Computed values

[MoO3(C6H5O3)(OH)]²⁻ anion in water, distorted octahedral, singlet, ligand bound by 1 carbonyl O and 1 phenolic O; ligand, in any protonation state: maltolate; B3LYP-D4/C-PCM with no outer waters; bond length from Mo to the ligand's phenolic O 2.211 Å; bond length from Mo to the ligand's carbonyl O 2.408 Å; shortest bond length from Mo to oxo 1.751 Å; longest bond length from Mo to oxo 1.770 Å; bond length from Mo to hydroxide 2.094 Å